{"formula": "Ru-for-Ni substitution at the Σ7 [1̄11] (321) symmetrical tilt GB of NiAl (CsCl prototype)", "case": "areal solute density 1.09 atoms/nm²", "xc": "r2SCAN meta-GGA", "minimum Ru-Al distance [angstrom]": 2.45, "minimum Ru-Ni distance [angstrom]": 2.78, "Bader charge on the ruthenium solute [e]": -2.51, "extra boundary-normal displacement of the grains compared with the clean boundary (positive = expansion) [angstrom]": 0.01}